DFT results

Ti3Pd3Ge2Si (space group P-62m), (10-10) surface, 22.6 Å film | r2SCAN+D3(BJ)+SOC (remark: doubtful: it includes the strain energy of another functional's geometry) | surface energy 2.5 J/m²
Pt2PdNi4 (space group R3m), (11-20) surface, 6.6 Å film | EAM (force field) | surface energy 2.1 J/m²
Ti$_{2}$N (space group P-31m), (10-11) surface plane, 9.7 Å film | r2SCAN+D3(BJ) | surface energy 2.9 J/m²
Ni$_{3}$AgAl$_{4}$ (space group P4/mmm), (110) surface plane, 10.2 Å film | DFT-r2SCAN | surface energy 1.5 J/m²
Ru5Rh (space group Cm), (010) surface, 8.1 Å film | DFT-PBEsol | surface energy 3.7 J/m²
CuAl3 (space group R-3m), (11-20) surface, 4.2 Å film | DFT (LDA) (remark: doubtful: it includes the strain energy of another functional's geometry) | surface energy 1.4 J/m²
K$_{2}$Cd$_{3}$SnP$_{4}$ (space group Cm), (010) surface plane, 8.6 Å film | BEEF-vdW (remark: doubtful: it includes the strain energy of another functional's geometry) | surface energy 0.5 J/m²
VWGe$_{4}$ (space group C2/m), (110) surface plane, 9.1 Å film | DFT-r2SCAN | surface energy 1.6 J/m²
K2PtAs2 (space group Cmcm), (100) surface, 9.5 Å film | DFT (LDA) (remark: doubtful: it includes the strain energy of another functional's geometry) | surface energy 0.5 J/m²
CsAlSe$_{2}$ (space group C2/c), (001) surface plane, 16.6 Å film | DFT-PBEsol | surface energy 0.5 J/m²
ordered Ge$_{0.75}$Si$_{0.25}$C (space group Cm), (010) surface plane, 16.3 Å film | MACE-MPA-0 (machine-learned potential) | surface energy 0.6 J/m²
Pd$_{2}$B (space group Pnnm), (010) surface plane, 10.2 Å film | optB88-vdW (remark: doubtful: it includes the strain energy of another functional's geometry) | surface energy 1.8 J/m²
WCr$_{2}$ (space group P6$_{3}$/mmc), (10-10) surface plane, 12.4 Å film | DFT-r2SCAN | surface energy 3.4 J/m²
PtNi$_{6}$Zn$_{2}$ (space group C2/m), (100) surface plane, 7.6 Å film | DFT-r2SCAN | surface energy 1.9 J/m²
AuAg$_{4}$ (space group I4/m), (110) surface plane, 13.6 Å film | DFT-r2SCAN | surface energy 1.1 J/m²
ZrMoSi (space group Pnma), (100) surface plane, 10.4 Å film | DFT-HSE06 (remark: doubtful: it includes the strain energy of another functional's geometry) | surface energy 3.2 J/m²
orthorhombic BaCu$_{2}$Se$_{2}$, (001) surface plane, 10.6 Å film | PET-OMAD-S (machine-learned potential) | surface energy 0.6 J/m²
TiAl$_{5}$ (space group C2/m), (010) surface plane, 17.1 Å film | EAM (force field) | surface energy 0.9 J/m²
Ti$_{4}$InBiN$_{2}$ (space group P-6m2), (11-20) surface plane, 6.4 Å film | PET-OMAD-S (machine-learned potential) | surface energy 1.5 J/m²
AuAg$_{5}$ (space group P-62m), (10-10) surface plane, 8.6 Å film | DFT-PBEsol | surface energy 1.2 J/m²
K$_{2}$Li$_{2}$ThS$_{4}$ (space group C2/m), (010) surface plane, 4.1 Å film | HISS (remark: doubtful: it includes the strain energy of another functional's geometry) | surface energy 0.5 J/m²
AgCuAl (space group P2$_{1}$/m), (010) surface plane, 11.0 Å film | MACE-MPA-0 (machine-learned potential) | surface energy 0.8 J/m²
TaIrSi (space group Pnma), (110) surface plane, 8.1 Å film | DFT-PBEsol | surface energy 3.1 J/m²
Ca$_{3}$Pd$_{2}$ (space group P4/mbm), (100) surface plane, 15.4 Å film | MACE-MPA-0 (machine-learned potential) | surface energy 0.7 J/m²
MnAl (space group P4/mmm), (101) surface plane, 12.8 Å film | rVV10 (remark: doubtful: it includes the strain energy of another functional's geometry) | surface energy 2.0 J/m²
Ba$_{2}$MgBi$_{2}$ (space group Cmc2$_{1}$), (110) surface plane, 14.4 Å film | DFT (LDA) (remark: doubtful: it includes the strain energy of another functional's geometry) | surface energy 0.8 J/m²
TiPdGe (space group P-6m2), (11-20) surface plane, 10.6 Å film | DFT-HSE06 (remark: doubtful: it includes the strain energy of another functional's geometry) | surface energy 1.8 J/m²
CaAuAgIn (space group F-43m), (110) surface plane, 7.3 Å film | SG4 | surface energy 0.8 J/m²
U2N3 (space group P-3m1), (0001) surface, 17.0 Å film | DFT-r2SCAN | surface energy 1.2 J/m²
Rh$_{4}$NiZn (space group C2/m), (010) surface plane, 15.7 Å film | PET-OMat-S (machine-learned potential) | surface energy 2.3 J/m²
InAl$_{2}$As$_{3}$ (space group Pmn2$_{1}$), (100) surface plane, 6.2 Å film | MS0 (remark: doubtful: it includes the strain energy of another functional's geometry) | surface energy 0.8 J/m²
Ru$_{5}$Ir (space group P-62m), (10-10) surface plane, 12.1 Å film | SCAN+rVV10 (remark: doubtful: it includes the strain energy of another functional's geometry) | surface energy 4.1 J/m²